DFT results

| compound | space group | system | functional | remark | result |
|---|---|---|---|---|---|
| amorphous In-Ga oxide (In:Ga = 3:1) | - | In atom (with a share of the trapped electrons; neighbours O at 2.14, 2.19, 2.22 and 2.32 Å; nearest metal In at 2.96 Å; 2.68 Å from the defect) at interstitial H (charge -1; as a hydroxyl; nearest metals Ga at 2.4 Å, In at 2.6 Å, In at 2.7 Å, In at 2.8 Å and In at 2.9 Å) | LAK on r2SCAN geometries | such values missed their lab check, which had only other elements; a learned potential made the glass; metals trap two of the electrons, and in HSE06 such forms are almost never as stable as charge +1; includes a lasting rearrangement of the glass; the sign means little, as η is near 1 | quadrupole coupling C_Q of ¹¹⁵In 275 MHz; field-gradient asymmetry η 0.93 |
| amorphous gallium zinc oxide with an atomic Ga:Zn ratio of 5:1 | - | O atom (bonded to 2 Ga and 1 Zn; 2.32 Å from the defect) at an O vacancy with two H 2.7 and 4.2 Å away (charge +2; as one H on metal and a hydroxyl; the missing O was bonded to 3 Ga; the metals nearest to the vacant site are Ga at 2.0 Å, Ga at 2.1 Å, Ga at 2.4 Å, Ga at 2.8 Å and Ga at 3.4 Å) | HSE06 on r2SCAN geometries | such values missed their lab check; a learned potential made the glass | quadrupole coupling C_Q of ¹⁷O 6.52 MHz |
| C | Fd-3m | Ag on C's site, charge -2, spin 1/2, about Cs symmetry, nucleus: C with 4 C at 1.52 to 1.55 Å, 2.31 Å from the atom with the most spin | PBEsol on HSE06 geometries | - | isotropic ¹³C hyperfine coupling a 23.7 MHz; axial ¹³C hyperfine coupling b (A∥ = a + 2b) 2.44 MHz; net spin on the atom (in its Voronoi cell) 0.021 electrons |
| CH2C(C)O adsorbed on the Al/Cu-terminated (001) surface of η2-CuAl, indexed with b < c < a | - | - | rev-vdW-DF2 | - | shortest bond from adsorbate C to surface Al 1.93 Å; shortest bond from adsorbate C to surface Cu 1.96 Å; shortest bond from adsorbate O to surface Al 1.81 Å; longest C-C bond length within the adsorbate 1.44 Å; C-H bond length within the adsorbate 1.09 Å; C-O bond length within the adsorbate 1.34 Å |
| initially clean Ag(111) after adsorption of 13.9 S atoms per nm² | - | removal of one surface atom as Ag(g), surface area of 0.86 nm² per cell | r2SCAN+rVV10 | not checked against measurements; a rebuilt layer, which a real surface needn't reach; an upper bound | removal energy (at the easiest site found, with any ligands taken from the surface) 3.14 eV |
| interstitial H in amorphous Sn-Zn-O with an Sn/Zn atomic ratio of 1/1 | - | mean value over the sites | HISS + transition-state theory with r2SCAN prefactors | a learned potential made the glass; not checked against measurements; in r2SCAN it would probably ionise first at some sites | log10 of the lowest-barrier hop's rate per second (charge -1, H moves among the metals, at 100 °C) -1.2; log10 of the lowest-barrier hop's rate per second (charge -1, H moves among the metals, at 250 °C) 2.9; log10 of the lowest-barrier hop's rate per second (charge -1, H moves among the metals, at 400 °C) 5.2 |
| elementary step N2O* → NO* + N* on EtCp-covered Rh(111) (1.9 EtCp nm⁻²) | - | in-plane cell area 1.57 nm² | harmonic transition-state theory on r2SCAN+rVV10//rev-vdW-DF2 | the same calculation in rev-vdW-DF2 missed its lab check on clean surfaces' barriers; the slab's lower magnetic state isn't used | log10 of the forward rate constant in s⁻¹ (200 °C) 6.7; log10 of the forward rate constant in s⁻¹ (300 °C) 7.8; log10 of the forward rate constant in s⁻¹ (400 °C) 8.6; log10 of the backward rate constant in s⁻¹ (300 °C, per site at unit coverages) -7.8; log10 of the reaction probability per collision from the gas (300 °C, if the layer doesn't block it) -0.1 |
| initially bare rutile SnO2(110), after replacing 3.1 O per nm² by S | - | surface area of 1.29 nm² per cell | rev-vdW-DF2//r2SCAN+rVV10 | sensitive to the slab's thickness | shift of the vacuum level from the unmodified surface (against the potential deep in the slab) -0.29 eV |
| Os | P6_3/mmc | Ta impurity | optB86b-vdW on r2SCAN geometries | the same calculation in r2SCAN missed its lab check on differences between solutes | equilibrium activation energy of diffusion by vacancies, from its most stable site 6.25 eV |
| amorphous InGaZnO4 quenched at 270 K/ps | - | Ga atom (with a share of the trapped electrons; neighbours O at 1.84, 1.93 and 1.98 Å; nearest metal Zn at 2.71 Å; 1.69 Å from the defect) at an O vacancy holding one H (charge -1; as H on metal; the missing O was bonded to 1 In, 1 Ga and 2 Zn; nearest metals Ga at 1.7 Å, Zn at 1.9 Å, In at 2.1 Å, Zn at 2.2 Å and Zn at 3.4 Å) | DFT (r2SCAN) | not checked against measurements; a learned potential made the glass; metals trap two of the electrons, and in HSE06 such forms are almost never as stable as charge +1; without the cell's charged background, about 0.2 eV higher per unit of positive charge; with the core hole its sign may differ | initial-state Ga 1s binding-energy shift (relative to its element's mean in the defect-free film) 0.22 eV; initial-state Ga 1s binding-energy shift (relative to the same atom without the defect) -0.11 eV |
| 4H-SiC | P63mc | Mg on Si's site next to interstitial F, 4H polytype, charge 0, Cs symmetry, local vibrational mode: the 2nd highest of 6, mainly a stretch of C-F | HSE06 at r2SCAN's lattice | may lie within the host's longitudinal optical band | harmonic wavenumber 1013 cm-1 |
| amorphous indium gallium oxide with an atomic In:Ga ratio of 1:2 | - | Ga atom (bonded to 4 O; 3.13 Å from the defect) at an O vacancy holding two H (charge +2; as one H on metal and a hydroxyl; the missing O was bonded to 3 Ga; nearest metals Ga at 1.8 Å, Ga at 2.3 Å, Ga at 2.7 Å, Ga at 3.0 Å and Ga at 3.0 Å) | DFT (r2SCAN) | such values missed their lab check; a learned potential made the glass | quadrupole coupling C_Q of ⁷¹Ga -14.8 MHz; field-gradient asymmetry η 0.79 |
| wurtzite-type Al0.67Sc0.33N(0001) capacitor with Ti-terminated TiN(111) electrodes at zero bias | - | 8 cation planes thick, ordered alloy with zigzag chains of the rarer cation, rock-salt TiN strained to fit the film, abrupt single-domain model, polarized from bottom to top, with one added N atom in the layer of cation plane 6 from the bottom, one per 55 Å², neutral cell, planes counted from the interface that the polarization points away from | r2SCAN+rVV10 | not checked against measurements; the electrode is strained by up to 5.6% | density of states at the Fermi level in cation plane 7 0.0095 per eV per cation; density of states at the Fermi level in cation plane 8 0.038 per eV per cation |
| Ge | - | vacancy–C complex (V_Ge–C_Ge), at the measured lattice, charge -1, spin 1/2, about Cs symmetry, nucleus: Ge with 4 Ge at 2.44 to 2.46 Å, 5.8 Å from the atom with the most spin, mean of 2 alike | PBEsol on HSE06 geometries | sensitive to the k-mesh; the isotropic part lacks core polarization | isotropic ⁷³Ge hyperfine coupling a -3.07 MHz; axial ⁷³Ge hyperfine coupling b (A∥ = a + 2b) -0.92 MHz |
| wurtzite AlN with Zn on 8.33% of the cation sites and Ge on 8.33% of the cation sites | - | stress-free, one quasi-random Al40Zn4Ge4N48 cell, uniform polarization reversal through the layered hexagonal structure | r2SCAN+rVV10 | this method missed its lab check; real films switch at far lower fields | intrinsic coercive field from the path's steepest slope (forward) 33.5 MV/cm; intrinsic coercive field from the path's steepest slope (backward) 34.1 MV/cm |
| zinc-blende BP | - | substitutional Mo on the B site, charge-neutral paramagnetic centers with 1 unpaired electron, N_def = 1×10^20 cm^-3 | HSE06 (partly with r2SCAN force constants) + T-matrix and Boltzmann transport | the same calculation in r2SCAN missed its lab check; leaves out scattering by the defect's spin or reorientation; rough, as its electronic state depends on the k-points; the force constants are rough | lattice thermal conductivity at 300 K (free paths limited by boundaries to 20 nm) 26.1 W/(m K); lattice thermal conductivity at 300 K (free paths limited by boundaries to 100 nm) 54.4 W/(m K); lattice thermal conductivity at 300 K (free paths limited by boundaries to 1000 nm) 83.9 W/(m K) |